Computed values

crystal & space group & case & method & remark & result & experiment \\
\hline
pyrochlore lanthanum stannate & - & Cu replacing Sn (Cu$_{Sn}$), 1 out of 8 & r2SCAN+rVV10 & - & total magnetic moment per cell 1 Bohr magnetons; maximum spin magnetic moment on a single atom 0.482 Bohr magnetons & - \\
Al6AsSb5 & C2 & (100) surface, 19.3 Å film & PBEsol & - & VBM depth below vacuum 4.9 eV & - \\
strontium gallium silicide SrGaSi & P$\bar{6}$m2 & (11$\bar{2}$0) slab, film 10.4 angstroms in thickness & r2SCAN+rVV10 & - & surface energy 1.0 J/m² & - \\
Pt2FeNi2Si2 & C2/m & - & r2SCAN+rVV10 & - & density of states N(E) averaged over approximately E$_F$ ± 0.4 eV 0.518 states/eV per atom; spin polarisation near the Fermi level -26.83 %; maximum spin magnetic moment on a single atom 2.763 Bohr magnetons & - \\
Ag2AuIn2Sb2 & P-1 & - & PBEsol & - & volume 24 Å³ per atom & - \\
CoCuIn3 & P3m1 & - & SevenNet-0 (machine-learned potential) & - & volume 19 Å³ per atom & - \\
CuInSn2 & P4/mmm & - & PBEsol & - & heat of formation 0.1 eV per atom & - \\
scandium iridium oxide Sc$_3$IrO$_6$ & R$\bar{3}$ & Ca replacing Sc (Ca$_{Sc}$), 1 out of 12 & HSE06 & - & calculated largest eigenvalue gap in the neighborhood of the Fermi level 2.643 eV; calculated highest occupied to lowest unoccupied eigenvalue gap 0.801 eV; total magnetic moment per cell 1 Bohr magnetons; maximum spin magnetic moment on a single atom 0.691 Bohr magnetons & - \\
Y5InTe4 & - & (001) film, about 9 Å thick (on the ordered crystal's own axes) & LDA & - & density of states N(E) averaged over approximately E$_F$ ± 0.2 eV 0.449 states/eV per atom & - \\
In4AlP2Sb3 & Imm2 & (010) surface, 8.8 Å film & HSE06 & - & E$_{vac}$ − E$_{CBM}$ 3.9 eV & - \\
rock-salt strontia & Fm$\bar{3}$m & - & evGW0@r2SCAN & - & calculated largest eigenvalue gap in the neighborhood of the Fermi level 4.997 eV; calculated highest occupied to lowest unoccupied eigenvalue gap 4.997 eV & band gap = 5.8 eV \\
hafnium niobium vanadium carbide Hf$_2$Nb$_2$VC$_5$ & R$\bar{3}$m & neutral Hf monovacancy (v$_{Hf}$), periodic cell with 40 atoms & r2SCAN & - & mean outward NN displacement Δr around the defect 0.080 angstrom; displacement d$_{max}$ of the most displaced host atom 0.169 angstrom & - \\
zirconium tantalum oxide ZrTaO$_4$ & P2$_1$/c & (001) slab, film 5.3 angstroms in thickness & r2SCAN & - & density of states N(E) averaged over approximately E$_F$ ± 0.2 eV 0.498 states/eV per atom & - \\
titanium platinum silicide TiPt$_3$Si$_6$ & P3m1 & (11$\bar{2}$0) slab, film 7.6 angstroms in thickness & r2SCAN+SOC & doubtful: it includes the strain energy of another functional's geometry & surface energy 1.4 J/m² & - \\
Cd3Zn2SSe4 & R3m & (11-20) surface, 8.3 Å film & Stillinger-Weber (force field) & - & surface energy 0.8 J/m² & - \\
Zn-Al compound ZnAl & P4/mmm & - & r2SCAN & - & lattice parameter along the a axis 2.805 angstrom; lattice constant c 3.895 angstrom & - \\
Au3Sn3Bi & R-3 & - & PBEsol & - & calculated energy gap 0.0 eV & - \\
Co-Pt-Al compound CoPt$_3$Al$_4$ & Im$\bar{3}$m & - & PBEsol & - & volume 14 Å³ per atom & - \\
ZrSe2 & P63mc & sheet, 1 layer & TASK & - & CBM effective mass 0.43 m_e & - \\
Sc-V-Pd compound ScVPd$_{14}$ & P4/mmm & neutral Pd monovacancy (v$_{Pd}$) (site 4 of 5), supercell size: 32 atoms, reference: pure elements & r2SCAN & - & formation energy 1.4 eV & - \\
Ni-Cu-In compound Ni$_5$Cu$_3$In$_4$ & P2/m & - & PBEsol & - & density of states N(E) averaged over approximately E$_F$ ± 0.4 eV 0.518 states/eV per atom & - \\
Cr3Si-type V$_3$Ni & - & Cd replacing Ni (Cd$_{Ni}$), 1 out of 8 & r2SCAN-L & - & density of states N(E) averaged over approximately E$_F$ ± 0.4 eV 1.349 states/eV per atom & - \\
Ba3Pt7Ga2 & C2/m & - & r2SCAN & - & lattice parameter along the a axis 9.956 angstrom; b lattice parameter 5.747 angstrom; lattice constant c 9.180 angstrom; mass density 13.00 g/cm³; avg. NN distance r$_{NN}$ 2.754 angstrom; lattice parameter β (conventional cell) 111.2 ° & - \\
barium scandium niobium oxide Ba$_3$ScNb$_2$O$_9$ & P$\bar{3}$m1 & Ca replacing Ba (Ca$_{Ba}$) (site 2 of 2), 1 out of 6 & r2SCAN & - & density of states N(E) averaged over approximately E$_F$ ± 0.4 eV 0.218 states/eV per atom & - \\
calcium gallium silicide Ca$_2$GaSi & Amm2 & (010) slab, film 6.6 angstroms in thickness & vdW-DF-cx & doubtful: it includes the strain energy of another functional's geometry & surface energy 1.2 J/m² & - \\
ordered Hg$_{0.5}$Zn$_{0.5}$S & Pna2$_1$ & - & r2SCAN & - & heat of formation -0.6 eV per atom & - \\
hexagonal barium bromide & P$\bar{6}$2m & - & HSE06 & - & calculated minimum direct band gap 5.013 eV & - \\
Y2RuCo & Fm-3m & (110) surface, 9.4 Å film & PBEsol & - & avg. NN distance r$_{NN}$ 2.753 angstrom; film thickness t from the outermost nuclear positions 7.184 angstrom; minimum atomic pair distance r$_{min}$ 2.671 angstrom & - \\
orthorhombic SrNbO$_3$ & - & (100) slab, film 11.3 angstroms in thickness & HSE06 & - & density of states N(E) averaged over approximately E$_F$ ± 0.2 eV 0.327 states/eV per atom & - \\
yttrium gallium selenide Y$_2$Ga$_2$Se & R$\bar{3}$m & (11$\bar{2}$0) slab, film 4.1 angstroms in thickness & rSCAN & doubtful: it includes the strain energy of another functional's geometry & surface energy 1.2 J/m² & - \\
zirconium ruthenium platinum germanide Zr$_4$Ru$_3$PtGe$_4$ & Pm & - & PET-OMat-S (machine-learned potential) & - & heat of formation -0.8 eV per atom & - \\
Rb$_4$K$_4$Ag$_4$As$_3$P & Cm & - & PBEsol & doubtful & directionally averaged hole effective mass (harmonic mean) 2.600 m_e & - \\